{"compound": "H3O⁺-assisted cleavage of the Si–O bond by HF in water for the Si(OSiH3)2(OH)-OH cluster model of SiO2", "system": "explicit solvation by 3 extra waters, 1 molar etchant in preassociated form, associative channel", "method": "PBE0-D3(BJ)/SMD//B3LYP-D4", "remark": "this method missed its lab check", "Gibbs energy change from the separated reactants to the fifth transition state (Si–O bond rupture) at 25 °C [kJ mol⁻¹]": 38.4, "Gibbs free energy of the product complex relative to the separated reactants at 25 °C [kJ mol⁻¹]": -0.1}
{"compound": "SiBr3Cl* → SiBr3* + Cl* on the Si-terminated NbSi2(10-12) surface", "method": "RPBE//rev-vdW-DF2", "remark": "not checked against measurements", "ΔE_rxn (species adsorbed separately) [eV]": -0.83}